Computed values

We ran HISS on an O vacancy holding two H in amorphous In-Zn oxide (In:Zn = 1:1) (remark: a learned potential made the glass; not checked against measurements) and found that its standard deviation over sites of the reaction energy per H of filling the vacancy from H2 gas (charge 0 when empty and 0 when filled, Fermi level at the conduction band minimum) is 0.14 eV.